According to r²SCAN, silicon on the antimony site in enargite-type Cu3S4Sb (1 in 4) has a lattice constant a of 7.465 Å, a lattice constant b of 6.486 Å, a lattice constant c of 6.220 Å, a mean distance from the doped site to its 4 nearest neighbours of 2.164 Å and a change in volume per atom of -2.733 %.